DFT results

Y5CuPb3 [P63/mcm], (0001) surface by PBE -> surface formation energy 0.98 J/m²